formula; case; method; remark; result
bare monoclinic HfO2(-111); ordered monolayer of the carboxylic acid C13H26O2 (R-COOH → RCOO* + H*, R = dodecyl, H* on a surface anion); r2SCAN+rVV10 on rev-vdW-DF2 geometries; this kind of calculation missed its lab check; packing density with the lowest energy per molecule (out of 2.29 and 4.58) 2.29 molecules/nm²
clean W(110); ordered monolayer of the alcohol C12H26O (R-OH → RO* + ½ H2, R = dodecyl); BEEF-vdW on rev-vdW-DF2 geometries; this kind of calculation missed its lab check; packing density with the lowest energy per molecule (out of 3.54, 4.04 and 4.72) 3.54 molecules/nm²
clean Cu(111); ordered monolayer of the phosphonic acid C11H23O3P (R-PO(OH)2 → RPO3H* + ½ H2, R = undec-10-enyl); rev-vdW-DF2; this kind of calculation missed its lab check; packing density with the lowest energy per molecule (out of 3.64, 4.55 and 5.21) 4.55 molecules/nm²
unmodified ZrO2(-111) in the monoclinic phase; ordered monolayer of the amine C4H11N (R-NH2 → RNH2*, R = butyl); rev-vdW-DF2; this kind of calculation missed its lab check; packing density with the lowest energy per molecule (out of 2.25 and 4.51) 2.25 molecules/nm²
hydroxyl-covered (0001) plane of α-phase Al2O3 with 15.3 × 10¹⁴ bridging OH groups per cm²; ordered monolayer of the silanetriol C6H8O3Si (O-H* + R-Si(OH)3 → O-Si(OH)2R* + H2O, R = phenyl); r2SCAN+rVV10 on rev-vdW-DF2 geometries; "this kind of calculation missed its lab check; the silanes aren't cross-linked"; packing density with the lowest energy per molecule (out of 3.41 and 5.11) 3.41 molecules/nm²
unmodified WO3(001) in the monoclinic phase; ordered monolayer of the phosphonic acid C11H25O3P (R-PO(OH)2 → RPO3H* + H*, R = undecyl, H* on a surface anion); optB88-vdW on rev-vdW-DF2 geometries; "this kind of calculation missed its lab check; at one density or more, protons moved, so the layer isn't quite the equation's product"; packing density with the lowest energy per molecule (out of 1.84 and 3.69) 3.69 molecules/nm²
pristine Cu2O(111); ordered monolayer of the thiol C10H5F17S (R-SH → RS* + H*, R = 1H,1H,2H,2H-perfluorodecyl, H* on a surface anion); optB88-vdW on rev-vdW-DF2 geometries; "this kind of calculation missed its lab check; a non-stoichiometric surface may be more stable; at one density or more, includes a rearrangement of the surface"; packing density with the lowest energy per molecule (out of 1.61, 2.15 and 3.23) 2.15 molecules/nm²
clean Mo(110); ordered monolayer of the carboxylic acid C19H38O2 (R-COOH → RCOO* + ½ H2, R = octadecyl); BEEF-vdW on rev-vdW-DF2 geometries; "this kind of calculation missed its lab check; at one density or more, a carboxylate has bent over, and binds through its carbon too"; packing density with the lowest energy per molecule (out of 3.58, 4.09 and 4.77) 3.58 molecules/nm²
α-cristobalite SiO2(101) surface with 4.9 single silanol groups per nm²; ordered monolayer of the silanetriol C2H8O3Si (O-H* + R-Si(OH)3 → O-Si(OH)2R* + H2O, R = ethyl); optB88-vdW on rev-vdW-DF2 geometries; "this kind of calculation missed its lab check; the silanes aren't cross-linked"; packing density with the lowest energy per molecule (out of 2.45 and 4.9) 2.45 molecules/nm²
clean Ru(0001); ordered monolayer of the thiol C11H22S (R-SH → RS* + ½ H2, R = undec-10-enyl); BEEF-vdW on rev-vdW-DF2 geometries; this kind of calculation missed its lab check; packing density with the lowest energy per molecule (out of 3.97, 4.54 and 5.29) 5.29 molecules/nm²